At the r2SCAN with spin–orbit coupling level, C$_6$H$_{11}$BrN$_2$O (No. 2) shows a valence-band spin splitting Δ$_v$ of 0.00 meV, a valence-band linear Rashba/Dresselhaus spin-splitting coefficient of 0.00 eV Å, a SOC-induced conduction-band spin splitting of 0.00 meV and a spin-splitting coefficient α$_{CB}$ of 0.00 eV Å.
According to r2SCAN with spin–orbit coupling, C$_7$H$_5$BrO$_3$ (No. 2) has a valence-band spin splitting Δ$_v$ of 0.00 meV, a valence-band linear Rashba/Dresselhaus spin-splitting coefficient of 0.00 eV Å, a SOC-induced conduction-band spin splitting of 0.00 meV and a spin-splitting coefficient α$_{CB}$ of 0.00 eV Å.
According to r2SCAN with spin–orbit coupling, CsHSO4 (P21/c) has a valence-band spin splitting Δ$_v$ of 0.00 meV, a valence-band linear Rashba/Dresselhaus spin-splitting coefficient of 0.00 eV Å, a SOC-induced conduction-band spin splitting of 0.00 meV and a spin-splitting coefficient α$_{CB}$ of 0.00 eV Å.
According to r2SCAN with spin–orbit coupling, orthorhombic perovskite MgTiO3 (Pnma) has a valence-band spin splitting Δ$_v$ of 0.00 meV, a valence-band linear Rashba/Dresselhaus spin-splitting coefficient of 0.00 eV Å, a SOC-induced conduction-band spin splitting of 0.00 meV and a spin-splitting coefficient α$_{CB}$ of 0.00 eV Å.
According to r2SCAN with spin–orbit coupling, C$_2$H$_5$ClN$_6$PbS (No. 14) has a valence-band spin splitting Δ$_v$ of 0.00 meV, a valence-band linear Rashba/Dresselhaus spin-splitting coefficient of 0.00 eV Å, a SOC-induced conduction-band spin splitting of 0.00 meV and a spin-splitting coefficient α$_{CB}$ of 0.00 eV Å.
According to r2SCAN with spin–orbit coupling, Tl$_3$RbBr$_4$ (No. 65) has a valence-band spin splitting Δ$_v$ of 0.00 meV, a valence-band linear Rashba/Dresselhaus spin-splitting coefficient of 0.00 eV Å, a SOC-induced conduction-band spin splitting of 0.00 meV and a spin-splitting coefficient α$_{CB}$ of 0.00 eV Å.
At the r2SCAN with spin–orbit coupling level, Hg$_2$AsCl$_2$ (No. 12) shows a valence-band spin splitting Δ$_v$ of 0.00 meV, a valence-band linear Rashba/Dresselhaus spin-splitting coefficient of 0.00 eV Å, a SOC-induced conduction-band spin splitting of 0.00 meV and a spin-splitting coefficient α$_{CB}$ of 0.00 eV Å.
According to r2SCAN with spin–orbit coupling, AgBaSb (No. 187) has a valence-band spin splitting Δ$_v$ of 0.00 meV, a SOC-induced conduction-band spin splitting of 0.00 meV and a spin-splitting coefficient α$_{CB}$ of 0.05 eV Å.